At the harmonic transition-state theory on RPBE//rev-vdW-DF2 level, the reaction Mo((CH<sub>3</sub>)<sub>3</sub>CN)2(N(CH<sub>3</sub>)<sub>2</sub>)2* → Mo((CH<sub>3</sub>)<sub>3</sub>CN)2(CH<sub>3</sub>NCH<sub>2</sub>)(N(CH<sub>3</sub>)<sub>2</sub>)* + H* on Mo(321) precovered with 5.4 CH<sub>3</sub> per nm² (1.67 nm² cell) (remark: the layer rearranges into a higher form than its reference, and a lower one may exist; an adsorbed state may be short-lived; the barrier may be far too high, as the path may not begin at the reactant's lowest pose; the search may have missed a lower arrangement of the layer; may be too fast, as any rise to the separated fragments isn't counted; the reactant is unbound in this method, so this means little) shows a lg(k<sub>fwd</sub>/s⁻¹) at 200 °C of -3.9, a lg(k<sub>fwd</sub>/s⁻¹) at 300 °C of -1.0 and a lg(k<sub>fwd</sub>/s⁻¹) at 400 °C of 1.0. At the harmonic transition-state theory on RPBE//rev-vdW-DF2 level, the step Ru(chd)(CO)<sub>3</sub>* → Ru(cyclo[CH<sub>2</sub>CHCHCHCHCH])(CO)<sub>3</sub>* + H* on an Ru(10-15) slab carrying 5.9 preadsorbed CO per nm² (1.69 nm² cell, chd: 1,3-cyclohexadiene) (remark: the barrier may be far too high, as the path may not begin at the reactant's lowest pose) shows a lg(k<sub>fwd</sub>/s⁻¹) at 200 °C of -8.4, a lg(k<sub>fwd</sub>/s⁻¹) at 300 °C of -4.6 and a lg(k<sub>fwd</sub>/s⁻¹) at 400 °C of -1.9. According to harmonic transition-state theory on optB88-vdW//rev-vdW-DF2, Ir(CH<sub>2</sub>CHCH<sub>2</sub>)<sub>3</sub>* → Ir(CH<sub>2</sub>CHCH<sub>2</sub>)<sub>2</sub>(CH<sub>2</sub>CCH<sub>2</sub>)* + H* on Ir(211) precovered with 7.7 NH/nm² (1.82 nm² cell) (remark: the same calculation in rev-vdW-DF2 missed its lab check on clean surfaces' barriers; may be too fast, as any rise to the separated fragments isn't counted) has a lg(k<sub>fwd</sub>/s⁻¹) at 200 °C of 6.3, a lg(k<sub>fwd</sub>/s⁻¹) at 300 °C of 7.4, a lg(k<sub>fwd</sub>/s⁻¹) at 400 °C of 8.2 and a log10 of the reactive sticking coefficient at 300 °C, neglecting site blocking by the layer of 0.0. According to harmonic transition-state theory on rev-vdW-DF2, the reaction Rh(C2H4)2(acac)* → Rh(C2H4)(acac)* + C2H4* on Rh(211) precovered with 7.3 CO per nm² (1.78 nm² cell, acac: acetylacetonate) (remark: this method missed its lab check on clean surfaces' barriers; the barrier may be far too high, as the path may not begin at the reactant's lowest pose; a lower path may have been missed; DFT didn't follow the whole path; may be too fast, as any rise to the separated fragments isn't counted) has a lg(k<sub>fwd</sub>/s⁻¹) at 200 °C of -0.1, a lg(k<sub>fwd</sub>/s⁻¹) at 300 °C of 2.0, a lg(k<sub>fwd</sub>/s⁻¹) at 400 °C of 3.5 and a log10 of the reactive sticking coefficient at 300 °C, neglecting site blocking by the layer of -3.5. According to harmonic transition-state theory on r2SCAN+rVV10//rev-vdW-DF2, the reaction Al(N(CH3)2)* + H* → Al* + HN(CH3)2* on Al/Cu-terminated θ-CuAl2(101) (remark: the same calculation in rev-vdW-DF2 missed its lab check on barriers; the saddle is only one stage's, and another may be higher; DFT didn't follow the whole path) has a base-10 logarithm of the per-site forward rate constant in s⁻¹ at 200 °C and unit coverages of -1.3, a base-10 logarithm of the per-site forward rate constant in s⁻¹ at 300 °C and unit coverages of 1.4, a base-10 logarithm of the per-site forward rate constant in s⁻¹ at 400 °C and unit coverages of 3.4 and a 300 °C reverse rate constant per site at unit coverages, log10(k/s⁻¹) of 3.9.